Calculated properties

With PBE, we obtain for AlTaTiC [P6₃mc] an electronic density of states near the Fermi level (within about 0.2 eV) of 0.350 states/eV per atom.

Calculations on MoNbSe₄ [P6̄m2] ((0001) biaxial strain, ε = -2.4%) with GFN1-xTB (tight binding) (remark: doubtful: it relaxed to a cell whose proportions differ from the given one's by over 8%) yield an electronic density of states near the Fermi level (within about 0.2 eV) of 0.788 states/eV per atom, a strain energy of 9.101 meV atom⁻¹ and a mean in-plane stress (negative in compression) of -3.417 GPa.

Calculations on K4CuP2 [R-3m] with PBEsol+D3 yield an electronic density of states near the Fermi level (within about 0.2 eV) of 0.554 states/eV per atom, a degree of spin polarisation around EF of -46.96 % and a maximum site-projected spin moment of 0.155 μB.

Calculations on Co₃NiSiSn [P3m1] (with the lattice vectors of Co₃NiSiGe) with PBEsol yield an electronic density of states near the Fermi level (within about 0.2 eV) of 0.865 states/eV per atom.

Calculations on WLu₂Te₆ [R3̄] (1.5 GPa) with RPBE yield an electronic density of states near the Fermi level (within about 0.2 eV) of 0.578 states/eV per atom.

Calculations on IrMnTi₂ [P4/mmm] (with the lattice vectors of Ti₂MnCo) with RPBE yield an electronic density of states near the Fermi level (within about 0.2 eV) of 0.204 states/eV per atom and an avg. Fermi velocity vF of 3.837 10⁵ m/s.

Calculations on NbTaC₂ [P3m1] (with the lattice vectors of TaNbN₂) with WC yield an electronic density of states near the Fermi level (within about 0.2 eV) of 0.648 states/eV per atom and an avg. Fermi velocity vF of 4.201 10⁵ m/s.

With PBEsol, we obtain for TlCuF₄ [R3̄m] an electronic density of states near the Fermi level (within about 0.2 eV) of 0.617 states/eV per atom, a degree of spin polarisation around EF of -77.79 % and a maximum site-projected spin moment of 0.382 μB.

With PBE, we obtain for GaNi₂Sb [Pmn2₁] ((001) biaxial strain, ε = +2.4%) an electronic density of states near the Fermi level (within about 0.2 eV) of 0.374 states/eV per atom, a strain energy of 5.872 meV atom⁻¹ and a mean in-plane stress (negative in compression) of 2.368 GPa.

Calculations on AlW [Cmmm] with WC yield an electronic density of states near the Fermi level (within about 0.2 eV) of 0.454 states/eV per atom.

Calculations on AlInCu [F4̄3m] with PBE yield an electronic density of states near the Fermi level (within about 0.2 eV) of 0.327 states/eV per atom, an avg. Fermi velocity vF of 11.76 10⁵ m/s, a modulus of rigidity (Hill average) of 33.74 GPa, a Hill-averaged Young's modulus of 87.80 GPa, a c11 of 113.4 GPa and a c12 of 53.75 GPa.

Calculations on WN [Fm-3m] with WC yield an electronic density of states near the Fermi level (within about 0.2 eV) of 0.637 states/eV per atom and an avg. Fermi velocity vF of 8.395 10⁵ m/s.

Calculations on Ti3Co2NiSi3 [Amm2] (+1.5% biaxial strain in the (001) plane) with PBE yield an electronic density of states near the Fermi level (within about 0.2 eV) of 0.768 states/eV per atom, a strain energy of 5.952 meV atom⁻¹ and a mean in-plane stress (negative in compression) of 4.881 GPa.

With MS2, we obtain for rock-salt InP an electronic density of states near the Fermi level (within about 0.2 eV) of 0.496 states/eV per atom, an avg. Fermi velocity vF of 7.010 10⁵ m/s and a ΔE relative to the WZ phase of 231.3 meV atom⁻¹.

With PBEsol, we obtain for FeF₂ [P4₂/mnm] (uniaxially strained by +1% along [110]) (remark: not the ground state) an electronic density of states near the Fermi level (within about 0.2 eV) of 0.503 states/eV per atom, a degree of spin polarisation around EF of -100 %, a maximum site-projected spin moment of 3.668 μB, a strain energy of 0.466 meV atom⁻¹ and an applied uniaxial stress (σ > 0 for tension) of 1.823 GPa. Experiment gives unstrained FeF2 (P42/mnm) an ordered moment of 4 μB (for Fe, 23 K).

Calculations on MoTiN₂ [P3̄m1] with PBEsol yield an electronic density of states near the Fermi level (within about 0.2 eV) of 0.282 states/eV per atom, a modulus of rigidity (Hill average) of 230.0 GPa, a Hill-averaged Young's modulus of 561.6 GPa, a c11 of 561.5 GPa, a c12 of 196.7 GPa and a c13 of 183.4 GPa.

Calculations on NbTi₃ZrN₅ [I4mm] ((001)-plane biaxial strain: +2.4%, cell clamped out of plane) with rev-vdW-DF2 yield an electronic density of states near the Fermi level (within about 0.2 eV) of 0.441 states/eV per atom, a strain energy of 24.67 meV atom⁻¹ and a mean in-plane stress (negative in compression) of 14.67 GPa.

Calculations on WNbO₅ [I4mm] with PBEsol yield an electronic density of states near the Fermi level (within about 0.2 eV) of 0.276 states/eV per atom.

Calculations on VWS₂Te₂ [P3m1] with r²SCAN+rVV10 yield an electronic density of states near the Fermi level (within about 0.2 eV) of 0.155 states/eV per atom, a degree of spin polarisation around EF of -42.59 % and a maximum site-projected spin moment of 0.952 μB.

With PW91, we obtain for hcp Cu ((101̄0) biaxial strain, ε = +1.5%) an electronic density of states near the Fermi level (within about 0.2 eV) of 0.323 states/eV per atom and an avg. Fermi velocity vF of 9.838 10⁵ m/s.

With PBEsol, we obtain for MoPtSe₄ [P3m1] (remark: doubtful) an electronic density of states near the Fermi level (within about 0.2 eV) of 0.232 states/eV per atom.

With BLYP, we obtain for Ti₄CN₃ [Pm3̄m] (7.5 GPa) an electronic density of states near the Fermi level (within about 0.2 eV) of 0.400 states/eV per atom.

Calculations on Sn₄NiCo₃ [R3] with rSCAN yield an electronic density of states near the Fermi level (within about 0.2 eV) of 0.462 states/eV per atom.

With PW91, we obtain for FePd [Pm3̄m] (7.5 GPa) an electronic density of states near the Fermi level (within about 0.2 eV) of 1.346 states/eV per atom, a degree of spin polarisation around EF of -84.81 % and a maximum site-projected spin moment of 3.041 μB. As measured, FePd (CuAuI type, P4/mmm) at ambient pressure has an ordered moment of 2.85 μB (for Fe).

With LDA, we obtain for a sheet of FeSe (-2% uniaxial strain along a shortest lattice vector) (remark: doubtful) an electronic density of states near the Fermi level (within about 0.2 eV) of 0.674 states/eV per atom, a strain energy of 2.179 meV atom⁻¹ and a σ2D (uniaxial, tensile positive) of -1.143 N/m.

With r2SCAN, we obtain for TiIrPd2Si4 [Pm] (-1% biaxial strain in the (001) plane) an electronic density of states near the Fermi level (within about 0.2 eV) of 0.245 states/eV per atom.

Calculations on CdSe [Fm-3m] with PBE+D3(BJ) (remark: doubtful) yield an electronic density of states near the Fermi level (within about 0.2 eV) of 0.175 states/eV per atom.

With BLYP, we obtain for Al₂YTiO₆ [P4/mmm] an electronic density of states near the Fermi level (within about 0.2 eV) of 0.189 states/eV per atom, a degree of spin polarisation around EF of 99.92 % and a maximum site-projected spin moment of 0.955 μB.

With PBEsol+D3(BJ), we obtain for AlAgOSe [Pmm2] (2 GPa) an electronic density of states near the Fermi level (within about 0.2 eV) of 0.318 states/eV per atom and an avg. Fermi velocity vF of 4.898 10⁵ m/s.

Calculations on TiSi [Cmmm] (5 GPa) with WC yield an electronic density of states near the Fermi level (within about 0.2 eV) of 0.509 states/eV per atom.

With PBEsol, we obtain for TaMo [Pm-3m] an electronic density of states near the Fermi level (within about 0.2 eV) of 0.591 states/eV per atom and an avg. Fermi velocity vF of 8.008 10⁵ m/s.

With r²SCAN+rVV10, we obtain for FeB-type CuLa (remark: doubtful) an electronic density of states near the Fermi level (within about 0.2 eV) of 0.594 states/eV per atom.